compound & symmetry & functional & result \\
\hline
alpha-cristobalite O2Si & - & DFT (r2SCAN) & NN Si–O separation 1.61 Å \\
KPbScCl6 & P-31c & r²SCAN+rVV10 & K 3p orbital occupancy per atom 6.0; occupied K 3p band center relative to the valence band maximum -11.42 eV; Pb 6s orbital occupancy per atom 2.0; occupied Pb 6s band center relative to the valence band maximum -5.54 eV; Pb 6p orbital occupancy per atom 1.2; Sc 3d orbital occupancy per atom 1.5 \\
CoLa2Sb4 & P-4m2, #115 & r²SCAN+rVV10 & calculated energy gap 0.00 eV \\
In5S8Tl & Cm, #8 & DFT (r2SCAN) & hull distance 6 meV atom⁻¹; cohesive energy Ec 3.44 eV per atom; ρ 5.10 g/cm3; formation enthalpy with spin-orbit coupling -0.734 eV per atom \\
C6H16Cl2GeP2 & C2/c, #15 & r²SCAN+rVV10 & NN C–H separation 1.09 Å; NN C–P separation 1.80 Å; NN Ge–P separation 2.45 Å; NN Ge–Cl separation 2.59 Å \\
F4Na2Pb & Fd-3m, #227 & r²SCAN + SOC & r²SCAN bandgap including SOC 4.20 eV \\
LiPtInO4 & Imma & r²SCAN shifted to the HSE06 gap & long-wavelength index of refraction 2.09; optical dielectric constant 4.38; n at 589 nm 2.15; Δn(λ → ∞) 0.140; birefringence Δn at 589 nm 0.157; Abbe number Vd 25 \\
Mn3Ga & Fm-3m & DFT (r2SCAN) & avg. Bader charge (Mn) 0.22 e; avg. Bader charge (Ga) -0.66 e \\
Ti5MoRh4 & P4/mmm & DFT (r2SCAN) & L* 77; color coordinate a* 0.00; b* coordinate in CIELAB colour space 3; CIELAB chroma C* 3 \\
CaF6HgNa & P42nm, #102 & DFT (r2SCAN) & magnitude of the Hg spin magnetic moment with spin-orbit coupling 0.33 μ_B \\
NaNp3O12Rb4 & Im-3m, #229 & r²SCAN shifted to the HSE06 gap & lowest photon energy with direct absorption coefficient α_dir ≥ 10 μm⁻¹ 4.38 eV; α at 589 nm (direct transitions only) 0.00 per μm; maximum theoretical PV efficiency for a 0.5-micrometer-thick absorber (direct absorption only) 0.2 % \\
C10H10Cl2N6O & P-1 & r²SCAN+rVV10 & avg. Bader charge (C) 0.31 e; avg. Bader charge (H) 0.24 e; avg. Bader charge (O) -1.26 e; avg. Bader charge (N) -0.62 e; avg. Bader charge (Cl) -0.24 e \\
HfMg2Pt9 & P4/mmm, #123 & DFT (r2SCAN) & Fermi-level DOS projected onto Hf 5d orbitals (per eV per Hf atom) 0.26; Fermi-level DOS projected onto Pt 5d orbitals (per eV per Pt atom) 0.79 \\
Bi2FeGaO6 & P1, #1 & r²SCAN+U & VB1–VB2 splitting in the spin channel of the VBM 0.06 eV \\
Sr6TeSe3S2 & C2/m & r²SCAN + SOC & spin-orbit-induced spin splitting in the valence band 0.00 meV; VB spin-splitting coefficient α 0.00 eV Å; spin-orbit-induced spin splitting in the conduction band 0.00 meV; CB spin-splitting coefficient α 0.00 eV Å \\
C12H6N4 & P21/c, #14 & r²SCAN+rVV10 & calculated energy gap 3.41 eV \\